Formula & Case & Theory & Remark & Result \\
\hline
interstitial hydrogen near the interface between amorphous Al₂O₃ and the underlying amorphous InGaZn₄O₇ & d = 4.5 Å from interface 1 into a-Al₂O₃, bonding: 1 O (q = +1), 2 Al (q = -1) & HISS & one site in one model; a metastable level in HSE06; the same calculation in HSE06 missed its lab check & transition level above valence band of amorphous InGaZn4O7 (0/-1) 2.46 eV \\
O vacancy with added N near the amorphous HfO₂/amorphous InGaZn₄O₇ interface & a-HfO₂ side of interface 1, d = 0.2 Å & r2SCAN meta-GGA & one site in one model; the glass itself may hold the carrier; includes a wider rearrangement of the stack; the same calculation in HSE06 missed its lab check & transition level above valence band of amorphous InGaZn4O7 (+3/+2) 0.55 eV; transition level above valence band of amorphous InGaZn4O7 (+2/-1) 1.01 eV; transition level above valence band of amorphous InGaZn4O7 (+1/-1) 1.05 eV \\